Calculated properties

At the LAK on r2SCAN geometries level, GaAs (F-43m) with Sn on 6.25% of the As sites (1.4×10²¹ cm⁻³) (periodic array of neutral dopants, at the undoped r2SCAN lattice, no spin-orbit coupling) (remark: not checked against measurements) shows a doping-induced shift of the lowest sublevel of the split valence band edge of -0.663 eV, a spectral weight of the lowest VBM-derived level of 20 %, a doping-induced shift of the second-lowest VBM-derived level of 0.387 eV and a spectral weight (SW) of the second lowest of the levels split from the top of the valence band of 78 %.

According to PBEsol, the band of the bend of OH bonded to two Hf (the highest in wavenumber of 3 such; one mode per cell) at the reacting site after the step N-H* + MoO2Cl2 → N-MoO2Cl* + HCl on monoclinic HfO₂(001) surface after amination, with 3.8 bridging NH₂ per nm² and 3.8 bridging OH per nm² (supercell cross-section 1.1 nm²) (remark: such values missed their lab check in r2SCAN+rVV10; the product may have lower forms) has a harmonic vibrational frequency of 1257 cm⁻¹.

At the r2SCAN level, an In atom (bonded to 6 O; 3.89 Å from the defect) at an O vacancy holding two H (charge 0; as two H on metals; the missing O was bonded to 2 In and 1 Zn; nearest metals Zn at 2.0 Å, In at 2.2 Å, In at 2.5 Å, Zn at 2.7 Å and In at 3.5 Å) in amorphous ternary oxide containing indium and zinc in a mole ratio of 5 to 1 (remark: not checked against measurements; a learned potential made the glass; includes a lasting rearrangement of the glass; with the core hole its sign may differ) shows an initial-state chemical shift of the In 1s binding energy from its mean in the defect-free film of -0.56 eV and an initial-state In 1s core-level shift (CLS) from the same atom's binding energy in the pristine structure of -0.14 eV.

At the DD-r2SCAN level, the complex formed by an Al dopant on a Si site and H at an interstitial site in beta-Si₃N₄ in P6₃/m, no. 176 (spin state with total moment 0 μB for defect charge 0 and 1 μB for defect charge -1, metastable form of the defect at charge -1) (remark: one charge is never the lowest (negative U); from an extrapolated curve; such barriers missed their lab check, and real ones can be far lower) shows a classical electron capture barrier at charge 0 from the configuration coordinate diagram of 0.09 eV and an electron capture barrier from Marcus theory (initial charge state 0) of 0.14 eV.